Calculated properties

We ran r2SCAN, Reuss's bound at 300 K on SnP3 (R-3m) and found that its Reuss bulk modulus K_R at 300 K (r2SCAN) is 41.4 GPa.
When Cu₃Tl₂Al₈Pb₂ (I4/mmm, #139) is calculated with r2SCAN, the logarithmic average phonon frequency ω_log in r2SCAN is 6.1 meV, the r2SCAN London penetration depth λ_L in the clean limit is 49 nm, the ξ_clean (r²SCAN) is 402 nm, the superconducting gap variation over the Fermi surface (r2SCAN) is 109 % and the r2SCAN product λ⟨ω²⟩ of EPC constant and mean square phonon frequency is 166 meV².
We ran HSE06 on MnSbSe₂Cl (C2/m, #12) and found that its calculated energy gap is 1.87 eV.
When CuHgSeCl (Pbam, #55) is calculated with r2SCAN, the E_f is -0.47 eV per atom.
When Ca₂HfTaN₄ (R-3m, #166) is calculated with r2SCAN, the magnetization M is 0.00 Bohr magnetons per atom.
When La2C2I (P-1) is calculated with r2SCAN, the ρ_calc is 5.87 g/cc, the signed distance to the hull of all other phases (positive above) is 34 meV atom⁻¹, the crystal binding energy relative to isolated atoms is 5.74 eV per atom and the D(E_F) is 0.41 per eV per atom.
We ran rev-vdW-DF2 on Nb₃Mo₄Pd (Im-3m, #229) and found that its cell volume per atom is 16.2 Å^3/atom.
We ran PBE on BaIn3 (Pm-3m) and found that its magnetization M is 0.00 Bohr magnetons per atom.
When SbTeCl (P3m1, #156) is calculated with r2SCAN+rVV10, the calculated Kane energy at the minimum direct band gap is 0.72 eV and the calculated offset of the absorption edge above E_g is 0.44 eV.
We ran a learned potential, on a structure that the potential relaxed and DFT didn't on Ge2Ir2Si2S5 (Cmc21) and found that its volume after relaxation with a machine-learning interatomic potential instead of DFT is 17.24 Å^3/atom, its energy of formation ΔE_f from a machine-learned interatomic potential at the geometry optimized with that potential rather than DFT is -0.627 eV per atom and its MLIP energy above competing phases (MLIP-relaxed structure, no DFT relaxation) is 48 meV atom⁻¹.
When RbAuF4 (I4/mcm) is calculated with r2SCAN, the E_f is -1.96 eV per atom.
When La₂Rh₃Si₅ (Ibam, #72) is calculated with r2SCAN, at 300 K with vibrations, the vibrationally corrected r²SCAN volume at 300 K is 17.67 Å^3/atom.
We ran r2SCAN on LuAgPb (F-43m, #216) and found that its cell volume per atom is 25.2 Å^3/atom.
When CaCu₂Si₂ (I4/mmm, #139) is calculated with r2SCAN, for the best-conducting or the mean polarisation, the E_pl of the lowest plasmon mode (best-conducting or average polarization) is 15.09 eV.
When trigonal Rb₂GeF₆ is calculated with HSE06, the calculated energy gap is 8.55 eV.
When LiGaCl₄ (P2₁/c, #14) is calculated with r2SCAN+rVV10, the cell volume per atom is 23.3 Å^3/atom.
When Sc₆Nb₂C₅ (R-3m, #166) is calculated with LDA, the ρ_calc is 4.55 g/cc and the D(E_F) is 0.63 per eV per atom.
When Ce₂CoRh₃ (R-3m, #166) is calculated with PBE, the cell volume per atom is 17.3 Å^3/atom.
We ran r2SCAN on Nb₃Te₄ (P6₃/m, #176) and found that its magnetization M is 0.00 Bohr magnetons per atom.
We ran r2SCAN on MoRuSi (Pnma, #62) and found that its ρ_calc is 8.94 g/cc, its crystal binding energy relative to isolated atoms is 5.93 eV per atom and its D(E_F) is 0.50 per eV per atom.
We ran PBEsol on La₂YBi₃Te₂ (I4/mmm, #139) and found that its resistivity of a square wire of width 8 nm at 300 K is 44.1 μΩ-cm.
When KAg₂P₄ (I4/mmm, #139) (element: K) is calculated with a learned potential, harmonic, on a structure that the potential relaxed and DFT didn't, the lowest Γ-point optical phonon frequency from a machine-learned potential (negative if imaginary) is 58 cm^-1, the highest Γ-point phonon frequency without LO-TO splitting (machine-learning potential) is 506 cm^-1, the lowest vibrational wavenumber among modes that double the unit cell (machine-learned force field, negative when imaginary) is 46 cm^-1, the imaginary soft-mode frequency from an ML potential (most negative value, 0 if none) is 0 cm^-1, the upper limit of the phonon spectrum predicted by an ML potential is 506 cm^-1 and the ⟨ω_ph⟩ (ML potential) is 202 cm^-1.
When HfZrPdN (Cmcm, #63) is calculated with r2SCAN, the ρ_calc is 10.65 g/cc, the signed distance to the hull of all other phases (positive above) is 61 meV atom⁻¹, the crystal binding energy relative to isolated atoms is 6.52 eV per atom and the D(E_F) is 0.67 per eV per atom.
We ran r2SCAN+rVV10 on AgAl₂AsSe₂ (I-4m2, #119) and found that its large-polaron mass m_pol (electrons) is 0.205 mₑ, its Fröhlich polaron mass for holes is 0.976 mₑ, its electron Fröhlich coupling constant α is 0.31, its Fröhlich polaron binding energy for electrons is 11.5 meV, its Fröhlich polaron coupling constant α_h of valence-band holes is 0.64 and its hole Fröhlich polaron binding energy E_pol is 24.0 meV.
We ran r2SCAN on TlAlO₂ (Pnma, #62) and found that its electron effective mass for density of states calculations is 1.97 mₑ, its effective electron mass m_n* in the direction of lowest mass is 0.39 mₑ, its electron effective mass in the heaviest direction is 0.89 mₑ, its energy separation to the next conduction band at the CBM is 0.00 eV, its DOS effective mass m_d* for holes is 4.50 mₑ and its smallest principal effective mass of holes is 1.32 mₑ.
We ran the Bethe-Salpeter equation (on r2SCAN's bands) on SnBrF3 (I4mm) and found that its E_b^BSE (lowest singlet exciton) is 1.581 eV, its first bright exciton energy above S_1 is 0.000 meV, its total oscillator strength f_tot of the first bright exciton is 0.17 per nm³, its first bright exciton's oscillator strength in its most strongly absorbed polarisation is 0.3 per nm³ and its E(S_1) − E(T_1) is 400.2 meV.
We ran r2SCAN on La2CF (P-3m1) and found that its ρ_calc is 5.75 g/cc, its crystal binding energy relative to isolated atoms is 5.74 eV per atom and its D(E_F) is 0.424 per eV per atom.
When β-TeI is calculated with r2SCAN+rVV10, averaged at 300 K, the avg. m_h* is 1.23 mₑ.
When MgBe₂Cl₆ (C2/m, #12) is calculated with r2SCAN, the clamped-ion dielectric permittivity ε(∞) is 2.91.
We ran r2SCAN, from the optical spectrum on Li₂PbSn₂ (Cmmm, #65) and found that its Drude plasma frequency is 7.99 eV.
We ran r2SCAN+rVV10 on BaBiI (I4/mmm, #139) and found that its cell volume per atom is 38.5 Å^3/atom.
We ran evGW0 on CdGeP₂S₆ (R3, #146) and found that its calculated energy gap is 3.11 eV.